Crystal & Symmetry & System & Method & Remark & Log10 of the solubility in Cl atoms per host atom (100 °C) & Log10 of the solubility in Cl atoms per host atom (400 °C) & Log10 of the solubility in Cl atoms per host atom (800 °C) \\
\hline
NbC & Fm-3m & interstitial Cl, Cl takes a site of C and pushes that atom out, under 1 bar of Cl2, if no compound forms & PBEsol on rescaled r2SCAN geometries & not checked against measurements; the defect's cell may have distorted, which slightly raises its energy; the small cell strains the interstitial, raising its energy & -93.7 & -53.5 & -34.8 \\
Au & Fm-3m & interstitial Cl, under 1 bar of Cl2, if no compound forms & RPBE on rescaled r2SCAN geometries & not checked against measurements; the small cell strains the interstitial, raising its energy & -46.8 & -27.8 & -19.0 \\
V & Im-3m & interstitial Cl, under 1 bar of Cl2, if no compound forms & DFT (r2SCAN) & not checked against measurements; run without spin, though r2SCAN would give the crystal moments & -15.1 & -10.4 & -8.2 \\